compound & case & theory & remark & log10 uptake rate on Pt(111) minus log10 uptake rate on SiO2 at 150 °C & log10 uptake rate on Pt(111) minus log10 uptake rate on SiO2 at 250 °C & log10 uptake rate on Pt(111) minus log10 uptake rate on SiO2 at 350 °C \\
\hline
clean Pt(111) vs. amorphous SiO2 with 4.1 OH/nm² & initial uptake of dicarbonyl(cyclopentadienyl)(ethyl)ruthenium with no inhibitor, under 10 Pa of precursor & transition-state theory on rev-vdW-DF2//r2SCAN+rVV10 (no better than guessing on published processes) & this method missed its lab check on sticking probabilities; first steps on ideal surfaces, not a film's selectivity; one patch of a glass that a learned potential made; the slab has a lower form; this approach missed its lab check on selectivity; uptake on Pt(111) may be too high; uptake on SiO2 is rough & 6.7 & 6.4 & 6.2 \\